DFT results

crystal	space group	case	method	result
Hf3S2Se8Sn2	P-3m1	Sb_Sn, on 1 of 6 sublattice sites	r²SCAN+D3(BJ)	cell length a 3.751 angstrom; lattice parameter c 30.81 angstrom; mean dopant-site bond length (CN = 6) 2.697 angstrom; lattice volume change on a per-atom basis 0.323 %
As5Cd6K3PRb3	P31m	-	r²SCAN	E_form -0.52 eV per atom